Simulation summary

1. Ti4MgCaO8 (Amm2): HISS (remark: doubtful: the run may have ended in a false, metastable or unconverged electronic or spin state) ΔH_mix relative to CaTi2O4 (Cmcm) and MgTi2O4 (Cmcm) -3.899 meV/atom